DFT-HSE06 gives KNa2BN2(100) surface [I4/mmm, No. 139] (KNa2BN2-terminated, with KNa2BN2 beneath, from the bulk band edges) a CBM depth below vacuum of -0.28 eV.

DFT-HSE06 gives V_Ge in CdZnGe2P4 [I-4, No. 82] (2d site at (0, 0.5, 0.75)) (remark: further charges may be stable) a (2+/0) charge transition level above the VBM of 0.31 eV, a (2+/0) charge transition level below the CBM of 1.53 eV, a (0/2-) charge transition level above the VBM of 1.69 eV and a (0/2-) charge transition level below the CBM of 0.15 eV.